Calculated properties

Formula; System; Functional; Result
Cu(hfac)(vtms) adsorbed on Cu(111); hfac: hexafluoroacetylacetonate, vtms: vinyltrimethylsilane, SiC5H12; rev-vdW-DF2; "shortest bond from adsorbate Cu to surface Cu 2.50 Å; longest Cu-C bond length within the adsorbate 2.15 Å; longest C-C bond length within the adsorbate 1.55 Å; longest C-Si bond length within the adsorbate 1.90 Å; longest Cu-O bond length within the adsorbate 2.22 Å; longest O-C bond length within the adsorbate 1.27 Å"
Cu(CH3C(CH2)CH3) adsorbed on Al-terminated θ-CuAl2(001); -; rev-vdW-DF2; "shortest bond from adsorbate Cu to surface Cu 2.36 Å; shortest bond from adsorbate Cu to surface Al 2.56 Å; longest Cu-C bond length within the adsorbate 2.18 Å; longest C-C bond length within the adsorbate 1.51 Å"